Computed values

formula, space group, system, theory, remark, vertical photoionization energy (hole release from charge +2) [eV]
bixbyite indium(III) oxide, #206, "Vac_{In}–Mg_{In} complex, 6-fold O-coordinated In site (mean distance 2.18 Å) and 6-fold O-coordinated In site (mean distance 2.19 Å), total magnetic moment 4 μB for q = +2 and 3 μB for q = +1", DD-r2SCAN, the same atoms are lower as another defect; the host also self-traps holes; such values missed their lab check, 2.16